Simulation summary

- alpha-BaZn2P2: r²SCAN+rVV10 formation energy -0.85 eV/atom
- RbK2InP2 (Ibam): r²SCAN+rVV10 formation energy -0.51 eV/atom
- LiGa2 (F-43m): r2SCAN meta-GGA formation energy -0.23 eV/atom
- CuBe3BS5 (C2221): r2SCAN meta-GGA formation energy -0.90 eV/atom
- NbWCl6F2 (Imm2): r²SCAN+rVV10 formation energy -1.67 eV/atom
- lead(I) oxide (Pb2O) (P42/mnm): rev-vdW-DF2 formation energy -0.52 eV/atom [experiment: Pb2O (phase not stated): formation enthalpy = -51.2 kcal/mol (298 K)]
- LaPdSn (P63/mmc): r2SCAN meta-GGA formation energy -0.92 eV/atom
- silver antimony diselenide (AgSbSe2) (Fd-3m): r²SCAN+rVV10 formation energy -0.22 eV/atom [experiment: AgSbSe2 (Fm-3m): formation enthalpy = -91 kJ/mol (298 K, EMF)]
- Li2GaAlO4 (Pc): r²SCAN+rVV10 formation energy -2.62 eV/atom
- KAcO2 (R-3m): r2SCAN meta-GGA formation energy -2.77 eV/atom
- tantalum monohydride (TaH) (Cccm): r2SCAN meta-GGA formation energy -0.20 eV/atom
- NiPdAs (P-62m): r2SCAN meta-GGA formation energy -0.31 eV/atom
- silver(I) bromide (AgBr) (P4/nmm): vdW-DF-cx formation energy -0.24 eV/atom [experiment: AgBr (cubic, Fm-3m): formation enthalpy = -99.5 kJ/mol (293 K)]
- Hf2PdH2 (I4/mmm): r2SCAN meta-GGA formation energy -0.56 eV/atom
- Li2ZnO2 (P-4m2): HSE06 hybrid DFT formation energy -1.68 eV/atom
- ZrSn (F-43m): r²SCAN+rVV10 formation energy 0.56 eV/atom
- K2Pt3O4 (R-3m): r2SCAN meta-GGA formation energy -0.80 eV/atom
- Rb2PdTe2 (Immm): r²SCAN+rVV10 formation energy -0.94 eV/atom
- Nb4Mo11 (I4/m): r2SCAN meta-GGA formation energy -0.10 eV/atom
- LiAlGeO4 (R3): r²SCAN+rVV10 formation energy -2.54 eV/atom
- Mg3GaN3 (R3m): HSE06 hybrid DFT formation energy -0.67 eV/atom
- CeRhPt4Si (P4/mmm): DFT (PBEsol) formation energy -0.85 eV/atom
- K2PtBr6 (I4/m): r2SCAN meta-GGA formation energy -1.16 eV/atom [experiment: K2PtBr6 (Fm-3m): formation enthalpy = -1021.3 kJ/mol (298 K)]
- CsCu4Se3 (P4/mmm): r²SCAN+rVV10 formation energy -0.46 eV/atom